[r²SCAN] LaSi₁₀ (P6₃/mmc): La-5d N(EF) per eV per La atom = 0.32, La-4f N(EF) per eV per La atom = 0.17, Si-3p N(EF) per eV per Si atom = 0.24
[r²SCAN] Pr2SiO4(CN2) (P-1): 11 component of the elastic stiffness tensor in Voigt notation = 232 GPa, 12 component of the elastic stiffness tensor in Voigt notation = 74.0 GPa, 13 component of the elastic stiffness tensor in Voigt notation = 63.9 GPa, 22 component of the elastic stiffness tensor in Voigt notation = 203 GPa, 23 component of the elastic stiffness tensor in Voigt notation = 58.0 GPa, 33 component of the elastic stiffness tensor in Voigt notation = 197 GPa
[HSE] Au₄AtCl₃ (Cmm2): computed band gap Eg = 2.09 eV
[r²SCAN] cuspidine (Ca₄Si₂O₇F₂): electron effective mass mn* (density of states) = 0.54 m_0, 300 K effective density of conduction-band states NC = 9.8e+18 cm^-3, energy distance from the lowest conduction band to the next = 1.01 eV, valence-band hole effective mass = 7.2 m_0, effective hole mass for density of states calculations = 8.9 m_0, effective density of states in the valence band at 300 K = 6.6e+20 cm^-3
[r²SCAN] Mo₃U₂Ge₄ (P2₁/c): average volume of uranium atoms by Bader partitioning = 20.3 Å3, average volume of molybdenum atoms by Bader partitioning = 16.8 Å3, average volume of germanium atoms by Bader partitioning = 17.7 Å3
[r²SCAN+rVV10] PdK₄As₂S₈ (P1̄): electron effective mass mn* (density of states) = 2.1 m_0, 300 K effective density of conduction-band states NC = 7.8e+19 cm^-3, energy distance from the lowest conduction band to the next = 0.53 eV, valence-band hole effective mass = 3.6 m_0, effective hole mass for density of states calculations = 4.8 m_0, effective density of states in the valence band at 300 K = 2.6e+20 cm^-3
[r²SCAN+rVV10] Pt2S3 (R-3m): bulk modulus = 59 GPa
[HSE] Zn₂K₃F₇ (I4/mmm): computed direct band gap = 7.99 eV, computed band gap with SOC = 6.62 eV
[r²SCAN] BiCu2F6 (C2/m): bulk modulus = 59 GPa
[r²SCAN+rVV10] C₂₄H₃₆N₂NiO₈ (P1): magnetic moment = 0.03 μB/atom
[r²SCAN] Na₃K₃N₂O₈ (Pbcn): electron effective mass m* = 0.52 m_0
[r²SCAN] BaPt3Ag2 (P6/mmm): free-carrier plasma energy without interband screening = 4.01 eV, smallest principal Drude plasma energy ħω_p = 3.63 eV, lowest-energy plasmon = 20.32 eV, localised surface plasmon Q factor (−ε1/ε2) for 633 nm light = 0.02, solar absorptance of an opaque sample = 44 %, T_lum (film thickness 10 nm) = 21 %